tetragonal Ag2ReTcO8 (space group No. 82); HSEsol (remark: doubtful: it includes the strain energy of another functional's geometry); energy of mixing ΔE_mix (reference states: AgTcO4 and AgReO4, both in space group I41/a): -0.048 meV per atom